When indium on the hafnium site complexed with tin on the hafnium site in monoclinic hafnium dioxide (charge -1, atom: Sn with 7 O at 2.04 to 2.43 Å, part of the defect) is calculated with DFT-r2SCAN, the ground-state q_Bader(Sn) is 2.56 e.